Simulation summary

## TaV2N3 (R32)
PET-MAD-S 1.6 (machine-learned potential) results
arithmetic mean of the Voigt and Reuss shear moduli: 244.3 GPa
VRH Young's modulus: 575.4 GPa
highest zone-center phonon frequency of the computed cell: 649.3 cm-1
TaN–VN mixing energy (P-6m2 endmembers as reference): -6.203 meV atom⁻¹
polycrystalline Poisson's ratio ν (Hill average): 0.178
longitudinal wave velocity of the polycrystalline aggregate: 8.066 km s⁻¹